Calculated properties

Calculations on chromium at the titanium position (CrTi) in anatase TiO2 (space group I41/amd, tetragonal) (charge +2, spin 1, about Cs symmetry, nucleus: Cr with 6 O at 1.62 to 2.06 Å, part of the defect and with the most spin) with r²SCAN on HSE06 geometries (remark: transition-metal guests' couplings missed their lab check; a lower, rearranged state exists; the ground state is unsure; the orbital term is left out, and may be large; in a test radical the isotropic part was over 25% off the all-electron value) yield an axial part (A∥ − A_iso)/2 of the ⁵³Cr hyperfine tensor of 13.0 MHz.

With optB88-vdW on rev-vdW-DF2 geometries, we obtain for an ordered monolayer of the carboxylic acid C19H38O2 (R-COOH → RCOO* + ½ H2, R = octadecyl) on bare Nb(110) (3.72 molecules per nm², 2 per cell) (remark: not checked against measurements; noisy by about 0.05 eV) a substrate workfunction (WF) before SAM deposition of 4.70 eV.

With r²SCAN ΔSCF on r²SCAN+rVV10 geometries, we obtain for a surface Ta atom (bonded to 5 N, and to F of the adsorbate; 0.5 Å below the adsorbate-free surface's top heavy atom; one of 2 alike) beside reacted CF2 (split into C (on N and Ta) and 2 × F (on Ta)) on bare, distorted (100) surface of cubic TaN (surface coverage 0.65 nm⁻²) (remark: its lab check passed, but had no case like this; the thin slab distorts; the surface is metastable, as it has a lower form; the slab is probably too thin, so it may be 0.4 eV off; other products may be lower) an EB(Ta 4f7/2) − EB(substrate Ta 4f7/2) of 0.33 eV, a Ta 4f7/2 initial-state shift vs. the substrate line of 0.22 eV and a final-state (screening) contribution to the Ta 4f7/2 binding energy shift from the substrate line of 0.11 eV.

Calculations on an O atom (bonded to 2 Zr at 2.13 to 2.31 Å and 2 Hf at 2.17 to 2.30 Å; 3.5 Å from the defect's centre; 4.1 Å into the orthorhombic Hf0.5Zr0.5O2 from the electrode's outer plane that the polarization points away from) at interstitial H (1.5 Å into the orthorhombic Hf0.5Zr0.5O2 from the electrode's outer plane that the polarization points away from) in a stack of orthorhombic Hf0.5Zr0.5O2 capacitor with W(001) electrodes with PBEsol ΔSCF on r²SCAN geometries (remark: atoms' shifts narrowly missed their lab check; one small model of the interface) yield a ΔEB(O 1s) relative to the same atom in the defect-free system of 0.03 eV, an O 1s binding-energy shift excluding final-state screening, vs. the same atom with no defect of 0.04 eV and a final-state contribution to the O 1s core-level shift relative to the same atom without the defect of -0.01 eV.

Calculations on the fluorine–carbon complex (FO–CO) in ordered Hf0.5Zr0.5O2 (space group Pc, monoclinic) (polar orthorhombic phase, Hf and Zr in alternate (001) planes, charge 0, spin 1/2, on the O site with 1 Hf and 2 Zr at a mean 2.11 Å and the O site with 2 Hf and 2 Zr at a mean 2.19 Å, about C1 symmetry, nucleus: Hf with 6 O at 2.07 to 2.31 Å and 1 C at 2.26 Å, 2.26 Å from the atom with the most spin) with HSE06 hybrid DFT (remark: this charge is never the stable one; the isotropic part lacks core polarization) yield a smallest-magnitude principal value of the ¹⁷⁷Hf hyperfine tensor of 68.8 MHz, an intermediate-magnitude principal value of the ¹⁷⁷Hf hyperfine tensor of 70.0 MHz and a largest-magnitude principal value of the ¹⁷⁷Hf hyperfine tensor of 108 MHz.

With HSE06 hybrid DFT, we obtain for the phosphorus–fluorine complex (PSi–FO) in Si2N2O (space group Cmc21, orthorhombic) (charge -1, spin 1/2, about C1 symmetry, nucleus: Si with 1 O at 1.63 Å and 3 N at 1.71 to 1.75 Å, 3.09 Å from the atom with the most spin) (remark: this charge is never the stable one; the isotropic part lacks core polarization) a smallest-magnitude principal value of the ²⁹Si hyperfine tensor of -82.4 MHz, an intermediate-magnitude principal value of the ²⁹Si hyperfine tensor of -82.8 MHz and a largest-magnitude principal value of the ²⁹Si hyperfine tensor of -94.0 MHz.

Calculations on a Zn atom (bonded to 3 O; 3.34 Å from the defect) at an O vacancy with one H 2.9 Å away (charge -1; as H on metal; the missing O was bonded to 1 Ga and 2 Zn; the metals nearest to the vacant site are Ga at 1.5 Å, Zn at 1.7 Å, Zn at 1.8 Å, Zn at 2.7 Å and Ga at 3.3 Å) in amorphous indium gallium zinc oxide with an atomic ratio of In:Ga:Zn = 1:3:6 with r2SCAN meta-GGA (remark: such values missed their lab check; a learned potential made the glass; metals trap two of the electrons, and in HSE06 such forms are almost never as stable as charge +1) yield a ⁶⁷Zn C_Q of 56.5 MHz and a ηQ of 0.08.

Calculations on a Zn atom (bonded to 5 O at 1.95 to 2.27 Å) in amorphous gallium-zinc oxide (1:1 Ga:Zn) (defect-free quenched configuration #7) with r2SCAN meta-GGA (remark: such values missed their lab check; a learned potential made the glass) yield a ⁶⁷Zn C_Q of -18.8 MHz and a ηQ of 0.68.